Calculated properties

two-step (AB) thermal ALD of W on single-crystal W(110), A = W(CH3)6, B = H2 (doses: 10 Pa for 2 s then 100 Pa for 10 s, with 5 s purges) was studied in a mean-field microkinetic model on rev-vdW-DF2 (worse than guessing on published processes) (remark: this model missed its lab check; the model has no sink for the precursor's carbon, so any that stays limits growth; saturation is unsure, as dense layers rebuild the surface; no growth of W, with solid C favoured; that may be false, as this functional puts deposition too far uphill), where its net W gain per ALD cycle at a substrate temperature of 100 °C equals 0.00 atoms/nm², its net W gain per ALD cycle at a substrate temperature of 200 °C equals 0.00 atoms/nm², its net W gain per ALD cycle at a substrate temperature of 300 °C equals 0.0054 atoms/nm² and its net W gain per ALD cycle at a substrate temperature of 400 °C equals 0.0075 atoms/nm².